Simulation summary

Calculations on MoF₆ adsorbate on a bare m-HfO₂(-111) slab (0.76 intact molecules per nm²) with ωB97M-V//r²SCAN+rVV10 (remark: not checked against measurements; at best metastable, as a reacted form is lower in r2SCAN+rVV10) yield an E_ads (negative for stable adsorption) of -2.73 eV.

With HSE06 on r²SCAN geometries, we obtain for the recoil ejection of Si from the surface of bare Si0.5Ge0.5(100), with buckled dimers (p(2×2)) (kick 25° from the outward normal at a random open azimuth to the Si atom, which has 3 Si-Ge bonds to the surface and lies 0.88 Å below the highest atom, 1.22 nm² cell at 0 K) (remark: not checked against measurements) an energy cost of removing a neutral silicon atom with all atomic positions fixed of 6.00 eV.

With LAK on r²SCAN geometries, we obtain for an O atom (bonded to 2 In, 1 Ga and 1 Zn; to 2 In and 1 Zn without the defect; 2.59 Å from the defect) at interstitial H (charge -1; as H on metal; nearest metals In at 1.8 Å, In at 1.9 Å, Ga at 3.1 Å, Ga at 3.2 Å and Zn at 3.4 Å) in amorphous InGaZnO4 (remark: such values missed their lab check; a learned potential made the glass; usually not the lowest form at this charge; includes a lasting rearrangement of the glass) a C_Q(¹⁷O) of 1.82 MHz.

Calculations on the V(O)–Hᵢ complex in alpha-quartz SiO₂ (ground-state configuration in each charge state) with r²SCAN (remark: not checked against measurements) yield a P_min (q = -1, EF at VBM), lowest principal value of the elastic dipole tensor Pij (P > 0 for expansion) of -3.7 eV, an intermediate principal double-force moment of the defect (elastic dipole, positive = expansive), charge -1, Fermi level at the top of the valence band of -2.2 eV and a maximum eigenvalue of the elastic dipole tensor Pij for q = -1 and EF = E_VBM (positive = expansive) of 4.4 eV.

With HSE, we obtain for the point defect Al(Si) in β-Si₃N₄ (charge 0, spin 1/2, about Cs symmetry, nucleus: N with 2 Si at 1.77 Å and 1 Al at 1.91 Å, with the most spin) a ¹⁴N principal hyperfine coupling constant (smallest in magnitude) of -9.55 MHz, a nitrogen-14 hyperfine interaction tensor eigenvalue with the middle absolute value of -9.61 MHz, a largest-magnitude principal component of the nitrogen-14 hyperfine interaction of 92.5 MHz and a core polarisation term of the ¹⁴N isotropic HFCC of -33.9 MHz.

With rev-vdW-DF2, we obtain for scission of surface-bound CCHC(C)O into surface-bound CCHCO and a carbon adatom on Ru(10-15) (remark: this method missed its lab check) an activation energy from the adsorbed reactant of 1.28 eV.

Calculations on the (111) CTB in Si in Fd-3m (εzz = +3% (z ∥ plane normal), enthalpy at the corresponding fixed σzz, repeat distance 36 Å) with HSE06 on r²SCAN geometries (remark: not checked against measurements; a shift away from the gap comes only from the repetition) yield a calculated BGN of -0.029 eV, a valence band maximum relative to that of the perfect crystal of 0.026 eV and a CBM shift relative to the perfect crystal of 0.055 eV.

With RPBE-D3//r²SCAN+rVV10, we obtain for InCl₃ on hydroxylated β-phase Ga₂O₃(010), 5.8 terminal and 5.8 bridging OH per nm² (0.73 intact molecules per nm²) (remark: not checked against measurements; counts from the monomer, though the vapour can be largely dimers) an E_ads (negative for stable adsorption) of -1.86 eV.

With harmonic transition-state theory on rev-vdW-DF2, we obtain for the reaction Si(CH3)2* → SiCH3* + CH3* on Mo(110) (remark: this method missed its lab check on barriers) a log10(kf/s⁻¹) at 200 °C of 10.5, a log10(kf/s⁻¹) at 300 °C of 10.9, a log10(kf/s⁻¹) at 400 °C of 11.2 and a log10 of the reverse rate constant in s⁻¹ at 300 °C, per site at unit coverages of 2.7.

Calculations on intact adsorbed SF4 on bare Ir(111) (coverage 0.98 per nm²) with r²SCAN on r²SCAN+rVV10 geometries (remark: at best metastable, as a reacted form is lower) yield a Φ_(surface+adsorbate) of 5.54 eV.

Calculations on the reaction P (adatom) + Si (top layer) → P (top layer) + Si (adatom) (incorporation of an adatom) on clean Si(001)-2×1 at an in-plane strain of +1.5% (slab model with a 2.44 nm² lateral cell) with HSE06-D3(BJ)//r²SCAN+rVV10 (remark: not checked against measurements) yield an E_incorp (negative if energetically favourable) of -0.32 eV.